Computed values

* intermetallic Ti₂TcCo (Fm3̄m): r²SCAN elongation of the equilibrium morphology 1, flatness of the crystal's equilibrium form 1, surface energy weighted by Wulff facet area fractions 2.82 J/m2, ΔEf (5 nm particle) -0.212 eV/atom, equilibrium crystal shape (ECS) sphericity Ψ 0.98
* PbAl2S4 (Cccm): r²SCAN elongation of the equilibrium morphology 2.65, flatness of the crystal's equilibrium form 1, largest {hkl} Wulff area fraction 56 %, surface energy weighted by Wulff facet area fractions 0.28 J/m2, ΔEf (5 nm particle) -1.063 eV/atom, equilibrium crystal shape (ECS) sphericity Ψ 0.81